{"compound": "carbon-depositing step CH3C(C)NH* → CH3CNH* + C* on the (111) face of rhodium", "method": "r2SCAN+rVV10//rev-vdW-DF2", "remark": "not checked against measurements; the slab's lower magnetic state isn't used", "reaction energy (each species adsorbed separately) [eV]": -0.23}
{"compound": "amorphous Al2O3 surface with an OH density of 7.2 nm⁻²", "system": "reaction O-H* + MoO2Cl2 → O-MoO2Cl* + HCl at a full inhibitor layer of methanethiol (bound by MeSH + OH* → CH3S* + H2O; 4.5 per nm²), less one molecule per cell,, simulation cell cross-section 1.11 nm²", "method": "r2SCAN+rVV10", "remark": "not checked against measurements; one patch of a glass that a learned potential made; the separated products may be too high; the slab has a lower form", "reaction energy (from the separated reactants to the separated products) [eV]": -0.36}
{"compound": "bare TiN(100)", "system": "reaction Ru(EtCp)(dmpd) → Ru(EtCp)* + dmpd* (Ru(EtCp)(dmpd) = (2,4-dimethylpentadienyl)(ethylcyclopentadienyl)ruthenium), 1.16 nm² cell", "method": "optB88-vdW//r2SCAN+rVV10", "remark": "not checked against measurements", "reaction energy (from the separated reactants to the adsorbed products, with the surface annealed) [eV]": -1.16}
{"compound": "dissociation of adsorbed BN into adsorbed B and N on Al-terminated RuAl(100)", "method": "optB88-vdW//rev-vdW-DF2", "remark": "not checked against measurements", "reaction energy (each species adsorbed separately) [eV]": 1.44}
{"compound": "surface decomposition of SiCl2F2* to SiCl2F* + F* on the Si termination of tetragonal-phase WSi2(112)", "method": "r2SCAN+rVV10//rev-vdW-DF2", "remark": "not checked against measurements", "reaction energy (each species adsorbed separately) [eV]": -1.30}
{"compound": "amorphous HfO2 surface with an OH density of 6.7 nm⁻²", "system": "reaction O-[C4H12NSi]* + Hf(MeCp)2Me(OMe) → O-Hf(MeCp)2(OMe)* + [C4H12NSi]Me (Hf(MeCp)2Me(OMe) = methoxo(methyl)bis(methylcyclopentadienyl)hafnium) at a full inhibitor layer of bis(dimethylamino)dimethylsilane (bound by SiMe2(NMe2)2 + H* → SiC4H12N* + C2H7N; 1.7 per nm²), less one molecule per cell,, simulation cell cross-section 1.19 nm²", "method": "HSE06-D3(BJ)//r2SCAN+rVV10", "remark": "not checked against measurements; one patch of a glass that a learned potential made; other bonds change too", "reaction energy (from the separated reactants to the adsorbed products) [eV]": -1.56, "reaction energy (from the separated reactants to the separated products) [eV]": -0.34}
{"compound": "*CH3CH2CH3 → *CH3CH2CH2 + *H over Mo(110)", "method": "rev-vdW-DF2", "remark": "not checked against measurements", "reaction energy (each species adsorbed separately) [eV]": -0.77}
{"compound": "reaction CH* → C* + H* on Mo/N-terminated β-Mo2N(001)", "method": "RPBE//rev-vdW-DF2", "remark": "not checked against measurements", "reaction energy (each species adsorbed separately) [eV]": -0.09}
{"compound": "the reaction CH3CHCHC(CH3)O* → CH3CCHC(CH3)O* + H* on Co/Si-terminated CoSi(100)", "method": "r2SCAN+rVV10//rev-vdW-DF2", "remark": "not checked against measurements; the slab's lower magnetic state isn't used", "reaction energy (each species adsorbed separately) [eV]": 0.47}
{"compound": "amorphous SiO2 surface with an OH density of 4.1 nm⁻²", "system": "reaction O-H* + Hf(MeCp)2Me(OMe) → O-Hf(MeCp)2(OMe)* + CH4 (Hf(MeCp)2Me(OMe) = methoxo(methyl)bis(methylcyclopentadienyl)hafnium) at a full inhibitor layer of trimethoxy(propyl)silane (bound by Si(nPr)(OMe)3 + H* → SiC5H13O2* + CH4O; 2.8 per nm²), less one molecule per cell,, simulation cell cross-section 1.45 nm²", "method": "rev-vdW-DF2//r2SCAN+rVV10", "remark": "not checked against measurements; one patch of a glass that a learned potential made; the separated products may be too high; the slab has a lower form", "reaction energy (from the separated reactants to the separated products) [eV]": -1.43}
{"compound": "Si0.5Ge0.5(100) (2×1) reconstruction with one Cl on each atom of the dimers", "system": "etch step H(g) → H (on its neighbour Si), with the surface's Ge-Si parted (the first reaction of H• near the Ge-Si dimer bond of (*Si)2(*SiCl)GeCl), initial bond lengths at one Si site: Si–Cl 2.04 Å, Si–Ge 2.38, 2.39, 2.46 Å, cell area 1.22 nm²", "method": "HSE06-D3(BJ)//r2SCAN+rVV10", "remark": "not checked against measurements; its electronic state is in doubt; one random arrangement of the alloy", "reaction energy (from the separated reactants to the product) [eV]": -1.03}
{"compound": "the reaction Mo((CH3)3CN)2(CH3NCH2)(N(CH3)2)* → Mo((CH3)3CN)2(N(CH3)2)* + CH3NCH2* on Si-terminated hexagonal MoSi2(10-11)", "method": "r2SCAN+rVV10//rev-vdW-DF2", "remark": "this method puts whole depositions too far uphill", "reaction energy (each species adsorbed separately) [eV]": -1.44}
{"compound": "clean GaN (10-10) facet", "system": "reaction H2O(g) → OH* + H* (dissociative adsorption; OH goes to the Ga atom and H to the N atom) at two top atoms that surface each other across a trough (bare Ga and bare N), periodic surface cell, 1.32 nm²", "method": "rev-vdW-DF2//r2SCAN+rVV10", "remark": "not checked against measurements", "reaction energy (from the separated reactants to the product) [eV]": -1.93}
{"compound": "the reaction RuO(Cp)* → RuO* + (Cp)* on Ru(0001)", "method": "r2SCAN+rVV10//rev-vdW-DF2", "remark": "this method puts whole depositions too far uphill", "reaction energy (each species adsorbed separately) [eV]": -0.10}
{"compound": "dissociation of Al(CH3CH(CH2)CH3)3F* into Al(CH3CH(CH2)CH3)3* and F* on Al/Ir-terminated IrAl(110)", "method": "RPBE//rev-vdW-DF2", "remark": "this method puts whole depositions too far uphill; a bond is so stretched that an adsorbate may be little more than its pieces", "reaction energy (each species adsorbed separately) [eV]": 0.84}
{"compound": "cleavage of adsorbed CH3CH2CHC into adsorbed CH3CHCHC and one H adatom on the Si-terminated (021) face of TiSi2 in the C49 structure (lattice constants ordered a < c < b)", "method": "RPBE//rev-vdW-DF2", "remark": "not checked against measurements", "reaction energy (each species adsorbed separately) [eV]": 0.15}